First-principles data

[RPBE+D3(BJ)] InS (P63/mmc), sheet, 2 layers: ionization energy = 6.17 eV
[DFT-PBE] rhombohedral Mg2SSe(11-20) surface (R3m, rhombohedral), film thickness 10.3 Å: ionization energy = 6.12 eV
[DFT-r2SCAN] tetragonal Cd5S2Se2Te(100) surface (I-4m2, tetragonal), film thickness 6.5 Å: ionization energy = 5.52 eV
[PBEsol+D3(BJ)] trigonal In2SeS (P-3m1, trigonal), sheet, 1-layer (remark: doubtful): ionization energy = 6.30 eV
[DFT-r2SCAN] GaBNP (R3m), (11-20) surface, 9.6 Å film: ionization energy = 5.27 eV
[MS2] WS2, sheet: ionization energy = 5.84 eV
[PBE0@PBE] corundum-type gallia(0001) surface, film thickness 9.1 Å: ionization energy = 8.56 eV
[DFT-PBEsol] rhombohedral Al2CTe(11-20) surface (R3m, rhombohedral), film thickness 5.5 Å: ionization energy = 4.41 eV